Crystal & Space group & Case & Theory & Remark & Result \\
\hline
amorphous InGaZnO_x (In/Ga/Zn molar ratio 4/2/3) & - & interstitial H (charge +1) & r2SCAN & not checked against measurements; a learned potential made the glass; without the cell's charged background, about 0.2 eV higher per unit of positive charge; with the core hole its sign may differ; some sites aren't minima in HSE06; some sites include a lasting rearrangement of the glass & average over 24 defect sites of the mean initial-state O 1s core-level binding-energy shift of non-hydroxyl O atoms within 4 Å of the defect, relative to the same atoms without the defect 0.09 eV; initial-state ΔE$_B$(O 1s) (mean for non-hydroxyl O within 4 Å of the defect, referenced to the same atoms in the defect-free cell, lowest of 24 sites) -0.10 eV; highest of 24 per-site averages of the initial-state O 1s XPS binding energy shift for non-hydroxyl oxygen within 4 Å of the defect, with respect to the same atoms in its absence 0.22 eV \\
amorphous InGaZnO_x (In/Ga/Zn molar ratio 1/2/1) & - & O atom (bonded to 2 Ga and 1 Zn; 3.45 Å from the defect) at an O vacancy holding two H (charge 0; as two H on metals; the missing O was bonded to 2 Ga and 1 Zn; nearest metals Ga at 1.7 Å, Zn at 2.6 Å, Ga at 2.6 Å, Ga at 3.1 Å and Ga at 3.1 Å) & HSE06 on r2SCAN geometries & such values missed their lab check; a learned potential made the glass; includes a lasting rearrangement of the glass & electric quadrupole coupling constant C_Q of the O-17 nucleus 5.85 MHz \\
*CH$_3$C(CH$_3$)NCHCHN → *CH$_3$C(CH$_2$)NCHCHN + *H on NiAl(100) (Al-terminated) & - & - & harmonic transition-state theory on rev-vdW-DF2 & this method missed its lab check on barriers & log10 k$_f$(200 °C) in s⁻¹ 2.8; log10 k$_f$(300 °C) in s⁻¹ 4.7; log10 k$_f$(400 °C) in s⁻¹ 6.0; log10(k$_{rev}$/s⁻¹) at 300 °C, per site at unit coverages -0.4 \\
monoclinic HfO2 & P21/c & interstitial Fe, net spin 4 μB at charge +2 and 3 μB at charge +1 & DD-r2SCAN & such values missed their lab check & emission FWHM at 0 K for electron capture in charge state +2 0.51 eV \\
gas-phase dissociative ionization e⁻ + NiH(iPr-amd) → NiH + iPr-amd⁺ (rearranged) + 2 e⁻ & - & iPr-amd: N,N'-diisopropylacetamidinato & r2SCAN-D4//ωB97X-D3(BJ) & not checked against measurements & thermodynamic energy threshold E$_{thr}$ at 0 K 8.91 eV \\
rhodium adatom on tungsten (100) & - & - & transition-state theory on PBEsol with r2SCAN+rVV10's prefactor & the same calculation in r2SCAN+rVV10 missed its lab check on barriers & single-path hopping rate in the most favourable direction at 25 °C 6.8e-08 s⁻¹; single-path hopping rate in the most favourable direction at 100 °C 0.00055 s⁻¹; single-path hopping rate in the most favourable direction at 250 °C 16 s⁻¹; single-path hopping rate in the most favourable direction at 400 °C 4600 s⁻¹ \\
VN & P-6m2 & Y migration by the vacancy mechanism, on V's site, paired with a vacancy of V & r2SCAN & a structure wasn't relaxed in its final electronic state & Bader charge of Y in the lowest-energy configuration 1.74 e; μ(Y) in the lowest-energy state 0.08 μB; relaxation volume Ω$_{rel}$ of the lowest-energy state 9.0 Å³; minimum Y-N distance in the ground state 2.15 Å \\
SiI$_2$OCH(CH$_2$N(CH$_3$)$_2$)(CH$_3$) on NiSi(010) with an Ni/Si-terminated surface, indexed with b < a < c & - & - & rev-vdW-DF2 & the surface itself rearranges & oxygen–silicon bond length in the adsorbate 1.67 Å; longest intra-adsorbate Si-I bond length 2.62 Å \\
ruthenium aluminide (RuAl) & Pm-3m & added Al atom, Ru-site kick-out, with the displaced Ru kept in the cell & PBEsol + dilute-defect thermodynamics & not checked against measurements; may not be converged with the cell's size; may depend on the cell's size & effective E$_f$ of the defect in stoichiometric material at low T 5.77 eV \\
HZO (HfZrO$_4$) & Pc & N on the O site, on the O sublattice with 2 Hf and 2 Zr neighbours, average bond length 2.19 Å, total magnetization 1 μB for q = +4 and 0 μB for q = +3 & DD-r2SCAN & it has rearranged away from the named sites; one charge is never the lowest (negative U); such barriers missed their lab check, and real ones can be far lower & classical electron trapping barrier from configuration-coordinate potential energy curves, defect charge +4 before capture 2.24 eV; Marcus-theory energy barrier to electron capture, initial charge +4 1.94 eV \\
InAl$_3$P$_4$ & P-43m & Fe interstitial defect, ordered alloy & r2SCAN & a lower state may be missing & number of singly occupied orbitals in the +3 charge state 5; number of singly occupied orbitals in the +2 charge state 4; number of singly occupied orbitals in the +1 charge state 3; number of singly occupied orbitals in the 0 charge state 2; Fe local moment for q = +3 (PAW sphere) 3.33 μB; Fe local moment for q = +2 (PAW sphere) 3.06 μB \\
bixbyite yttrium oxide & - & N–Si complex ($\mathrm{N_{O}}$–$\mathrm{Si_{Y}}$), charge -2, on the Y site with 6 O at 2.25 to 2.33 Å, atom: N with 1 Si at 1.72 Å and 3 Y at 2.33 to 2.40 Å, part of the defect & r2SCAN ΔSCF & such values missed their lab check & N 1s binding energy minus that of nitrogen substituting for oxygen in charge state -1 0.55 eV; initial-state N 1s binding-energy shift with respect to the N_O defect with charge -1 0.40 eV; core-hole screening contribution to the N 1s binding-energy shift with respect to substitutional N_O with charge -1 0.15 eV \\